{"formula": "D019 TiCo3", "sg": "P63/mmc, #194", "case": "(10-10) slab, thickness t = 8.7 Å", "xc": "DFT-r2SCAN", "remark": "doubtful", "work function Φ [eV]": 4.25}
{"formula": "WSnS4", "sg": "Pmmn", "xc": "r2SCAN+rVV10+SOC", "DOS near EF (about ±0.4 eV) [states/eV per atom]": 0.316}
{"formula": "Au4In2Sb", "sg": "P21/m", "case": "neutral In-on-Au antisite (10-fold site), 28-atom cell, from the pure elements", "xc": "DFT-PBEsol", "formation energy E_f [eV]": 0.07}
{"formula": "trigonal LaAl2Ge2", "sg": "P-3m1, #164", "case": "point defect Zn_Al, 1/12 substitution", "xc": "DFT-r2SCAN", "DOS near EF (about ±0.4 eV) [states/eV per atom]": 0.335}